Calculated properties

| Compound | Space group | Method | Remark | Result |
|---|---|---|---|---|
| Y3Co3Ga8 | Immm | DFT (r2SCAN) | - | largest atomic magnetic moment 1.75 μ_B; magnetisation μ_0M 0.00 T; spin polarization ratio at the Fermi energy (absolute value) 0.0 %; ferromagnetic stabilization energy relative to the lowest competing magnetic order -27 meV per magnetic atom |
| LuCoC | P42/mmc | DFT (r2SCAN) | - | largest atomic magnetic moment 1.26 μ_B; spin polarization ratio at the Fermi energy (absolute value) 0.0 % |
| cesium hexachloromolybdate(IV) | I4/mmm | r2SCAN+rVV10 | - | largest atomic magnetic moment 1.34 μ_B; magnetisation μ_0M 0.00 T |
| CoGaCrS4 | P3m1 | r2SCAN+rVV10 | - | largest atomic magnetic moment 2.73 μ_B; magnetisation μ_0M 0.00 T; ferromagnetic stabilization energy relative to the lowest competing magnetic order -87 meV per magnetic atom |
| TlCrSn2Se6 | C2/m | r2SCAN+rVV10 | the magnetic order is undecided | largest atomic magnetic moment 2.92 μ_B; magnetisation μ_0M 0.00 T; spin polarization ratio at the Fermi energy (absolute value) 0.0 %; ferromagnetic stabilization energy relative to the lowest competing magnetic order -1 meV per magnetic atom |
| MgVPt | F-43m | DFT-PBE | - | largest atomic magnetic moment 1.70 μ_B; magnetisation μ_0M 0.00 T; spin polarization ratio at the Fermi energy (absolute value) 0.0 %; ferromagnetic stabilization energy relative to the lowest competing magnetic order -95 meV per magnetic atom |
| CsRh2S2 | I4/mmm | DFT (r2SCAN) | the magnetic order is undecided | largest atomic magnetic moment 0.53 μ_B; magnetisation μ_0M 0.15 T; spin polarization ratio at the Fermi energy (absolute value) 38 %; ferromagnetic stabilization energy relative to the lowest competing magnetic order 2 meV per magnetic atom |
| ZrCrB4 | Cmmm | DFT (r2SCAN) | - | largest atomic magnetic moment 1.30 μ_B; magnetisation μ_0M 0.00 T; spin polarization ratio at the Fermi energy (absolute value) 0.0 %; ferromagnetic stabilization energy relative to the lowest competing magnetic order -27 meV per magnetic atom |